DFT results

1. scandium manganese selenide ScMnSe3 (C2/m): rev-vdW-DF2 average of the 5 shortest interatomic distances from the Sc site 2.787 Å